Compound, Space group, System, Method, Calculated band gap [eV]
Zr2TiSi2, P4/mbm, "(100) slab, 13.6 Å film", hybrid DFT (HSE06), 0.0